TiCo (Cmcm), (001)-oriented surface, 6.0 Å thick; r²SCAN; electronic DOS in a window of about ±0.2 eV centered on the Fermi energy: 0.876 states/eV per atom
Ti3Se (Cmcm); GGA-PBEsol; electronic DOS in a window of about ±0.2 eV centered on the Fermi energy: 0.794 states/eV per atom; shear modulus (VRH average): 64.47 GPa; polycrystalline Young's modulus (Hill): 167.5 GPa; polycrystalline Poisson's ratio ν (Hill average): 0.299; polycrystalline longitudinal elastic wave velocity vl: 6.202 km s⁻¹; transverse elastic wave velocity in the polycrystal: 3.321 km s⁻¹
VRuGa (I4mm); vdW-DF2; electronic DOS in a window of about ±0.2 eV centered on the Fermi energy: 0.516 states/eV per atom; mean Fermi velocity ⟨vF⟩: 3.254 10⁵ m/s
Ba2ScO4 (I4/mmm), (001)-oriented surface, 6.6 Å thick; LDA; electronic DOS in a window of about ±0.2 eV centered on the Fermi energy: 1.309 states/eV per atom
Sr4GaBi (C2/c), (110)-oriented surface, 15.1 Å thick; HSE12 (remark: doubtful: a label or description may not fit the structure that was computed); electronic DOS in a window of about ±0.2 eV centered on the Fermi energy: 0.338 states/eV per atom
CuHfP2 (P4/nmm), (100)-oriented surface, 10.6 Å thick; HSEsol; electronic DOS in a window of about ±0.2 eV centered on the Fermi energy: 0.288 states/eV per atom
Pd8AuIn2 (C2/m), (100)-oriented surface, 13.4 Å thick; GGA-PBEsol; electronic DOS in a window of about ±0.2 eV centered on the Fermi energy: 0.627 states/eV per atom
Ti3B3N (Cmcm), (001)-oriented surface, 7.5 Å thick; HSE; electronic DOS in a window of about ±0.2 eV centered on the Fermi energy: 0.344 states/eV per atom
HfZrSn (P4/nmm), (100) surface, 8.2 Å film; N12; electronic DOS in a window of about ±0.2 eV centered on the Fermi energy: 1.207 states/eV per atom
WPt2 (Cmcm), (001) surface, 4.5 Å film; GGA-PBEsol; electronic DOS in a window of about ±0.2 eV centered on the Fermi energy: 0.853 states/eV per atom
MgLaIrGe2, slab cut parallel to the (100) plane, approximately 12 Å thick, with Sc on the outermost La sites; HSE; electronic DOS in a window of about ±0.2 eV centered on the Fermi energy: 0.348 states/eV per atom
NiSi, slab cut parallel to the (001) plane, approximately 8 Å thick, with Pt on the outermost Ni sites; GGA-PBEsol; electronic DOS in a window of about ±0.2 eV centered on the Fermi energy: 0.375 states/eV per atom
ScCrAs2 (R-3m), (11-20)-oriented surface, 3.8 Å thick; r²SCAN; electronic DOS in a window of about ±0.2 eV centered on the Fermi energy: 0.449 states/eV per atom; spin polarisation in the vicinity of the Fermi level: 99.91 %; maximum spin magnetic moment on a single atom: 3.348 μB
ZrAg4 (Immm), (001)-oriented surface, 14.5 Å thick; vdW-DF-cx; electronic DOS in a window of about ±0.2 eV centered on the Fermi energy: 0.478 states/eV per atom
Ti6ZnAs2 (P-62m), (10-10) surface, 5.9 Å film; GGA-PBEsol; electronic DOS in a window of about ±0.2 eV centered on the Fermi energy: 1.950 states/eV per atom
HfTa2Se6 (C2/m), ultrathin sheet, 2-layer slab; HISS; electronic DOS in a window of about ±0.2 eV centered on the Fermi energy: 0.400 states/eV per atom
La2Pt2Au (P4/mbm), (100)-oriented surface, 11.5 Å thick; HSE (remark: doubtful); electronic DOS in a window of about ±0.2 eV centered on the Fermi energy: 0.495 states/eV per atom
Y2Nb2C3 (C2/m), (110)-oriented surface, 9.7 Å thick; optB86b-vdW; electronic DOS in a window of about ±0.2 eV centered on the Fermi energy: 0.530 states/eV per atom
WCoPt (Imm2); r²SCAN-L; electronic DOS in a window of about ±0.2 eV centered on the Fermi energy: 0.758 states/eV per atom; mean Fermi velocity ⟨vF⟩: 4.088 10⁵ m/s
FeCo5Ni12 (Cmmm), (010) surface, 10.5 Å film; r²SCAN; electronic DOS in a window of about ±0.2 eV centered on the Fermi energy: 0.841 states/eV per atom; spin polarisation in the vicinity of the Fermi level: -73.63 %; maximum spin magnetic moment on a single atom: 3.029 μB
CaLa2Zn (P4mm); r²SCAN+SOC; electronic DOS in a window of about ±0.2 eV centered on the Fermi energy: 1.161 states/eV per atom; mean Fermi velocity ⟨vF⟩: 2.856 10⁵ m/s
RhPt2Bi4, (001) film, about 12 Å thick (on the ordered crystal's own axes); HISS+SOC; electronic DOS in a window of about ±0.2 eV centered on the Fermi energy: 0.441 states/eV per atom
Sc3CuAl2 (P4/mmm); r²SCAN; electronic DOS in a window of about ±0.2 eV centered on the Fermi energy: 0.600 states/eV per atom
BaIrNiAs2 (I-4m2), (100)-oriented surface, 8.0 Å thick; HSE; electronic DOS in a window of about ±0.2 eV centered on the Fermi energy: 0.410 states/eV per atom